Calculated properties

According to HSE06, CaPbMo<sub>2</sub>O<sub>8</sub> [I-4] (remark: doubtful: it includes the strain energy of another functional's geometry) has a formation energy of -2.19 eV per atom.
According to TM, Ru<sub>3</sub>Si<sub>2</sub>B<sub>2</sub> [Cmmm] has a formation energy of -0.35 eV per atom.
According to RPA@r2SCAN, NbAu [P4/mmm] has a formation energy of -0.10 eV per atom.
According to r²SCAN, CaAuF5 [P-1] has a formation energy of -2.47 eV per atom.
According to HSE06, Ta<sub>2</sub>CrRu [P4/mmm] has a formation energy of -0.25 eV per atom.
At the LDA level, chromium heminitride [I4<sub>1</sub>/amd] (remark: doubtful: it includes the strain energy of another functional's geometry) shows a formation energy of -0.62 eV per atom. In experiments on Cr2N (P-31m), the formation enthalpy is -126 kJ/mol (298 K).
At the r²SCAN level, NaLuTe2 [P63/mmc] shows a formation energy of -1.48 eV per atom.
At the SCAN level, HfPd9Sn2 [P4/mmm] (remark: doubtful: it includes the strain energy of another functional's geometry) shows a formation energy of -0.65 eV per atom.
According to r²SCAN, Ca<sub>3</sub>PbSe<sub>4</sub> [I4/mmm] has a formation energy of -1.90 eV per atom.
According to LDA, AuSbS<sub>2</sub> [Pnma] (remark: doubtful: it includes the strain energy of another functional's geometry) has a formation energy of -0.13 eV per atom.
According to r²SCAN, ordered Sn<sub>0.4</sub>Ge<sub>0.6</sub>Se<sub>0.4</sub>Te<sub>0.6</sub> [C2/m] has a formation energy of -0.13 eV per atom.
At the LDA level, LiCo<sub>2</sub>SbSe<sub>4</sub> [I-42m] (remark: doubtful: it includes the strain energy of another functional's geometry) shows a formation energy of -0.24 eV per atom.
According to BLYP, SrAgGa3 [I4mm] (remark: doubtful: it includes the strain energy of another functional's geometry) has a formation energy of -0.31 eV per atom.
At the TM level, CaAuP [P6<sub>3</sub>/mmc] shows a formation energy of -0.84 eV per atom.
According to optPBE-vdW, PtAu<sub>5</sub> [C2/m] has a formation energy of 0.01 eV per atom.
At the LAK level, BaAl2Ti2O8 [P-3] shows a formation energy of -3.38 eV per atom.
According to r²SCAN, Ba<sub>3</sub>La<sub>3</sub>InO<sub>9</sub> [R3] has a formation energy of -3.05 eV per atom.
According to PET-OMat-S (machine-learned potential), Sn<sub>7</sub>SSe<sub>5</sub>Te [R3m] has a formation energy of -0.41 eV per atom.
According to GGA-PBEsol, ordered SnHgSe<sub>0.5</sub>Te<sub>1.5</sub> [R-3m] has a formation energy of -0.19 eV per atom.
At the GGA-PBEsol level, Pb7SSe5Te [R3m] shows a formation energy of -0.51 eV per atom.
At the GGA-PBEsol level, Mo5Ag2 [C2/m] shows a formation energy of 0.44 eV per atom.
According to GGA-PBEsol, PbGeGa<sub>2</sub>F<sub>10</sub> [C2] has a formation energy of -2.41 eV per atom.
At the AM05 level, vanadium(IV) carbide [Cmcm] (remark: doubtful: it includes the strain energy of another functional's geometry) shows a formation energy of -0.09 eV per atom. Measurements on VC (Fm-3m) find a formation enthalpy of -102.6 kJ/mol (298 K).
According to BLYP, NaAu<sub>2</sub>PO<sub>4</sub> [I-42m] (remark: doubtful: it includes the strain energy of another functional's geometry) has a formation energy of -1.12 eV per atom.